{"formula": "CdHg3S2Te2", "sg": "Amm2", "xc": "HSE", "calculated smallest direct gap [eV]": 0.268}
{"formula": "Lu₂BiSbO₆", "sg": "R3", "xc": "r²SCAN", "remark": "doubtful: two programs disagree under PBEsol", "lattice constant c [Å]": 15.57, "mean distance from Sb to its 6 nearest neighbours [Å]": 2.578}